Calculated properties

formula  symmetry  case  method  remark  result
monoclinic ZrO$_2$  -  Sn-on-Zr substitution (SnZr)  DD-RSH-CAM  this charge state isn't settled  shortest Sn–O bond length, q = +2 2.01 Å; Sn displacement from the ideal lattice site, charge state +2 0.24 Å; shortest Sn–O bond length, q = 0 2.03 Å; Sn displacement from the ideal lattice site, charge state 0 0.06 Å; shortest Sn–O bond length, q = -2 2.14 Å; Sn displacement from the ideal lattice site, charge state -2 0.16 Å
ZnInGaO4  R3m  Sn on Zn's site  DD-RSH-CAM  this charge state isn't settled  shortest Sn–O bond length, q = +2 1.96 Å; Sn displacement from the ideal lattice site, charge state +2 0.08 Å; shortest Sn–O bond length, q = +1 1.97 Å; Sn displacement from the ideal lattice site, charge state +1 0.07 Å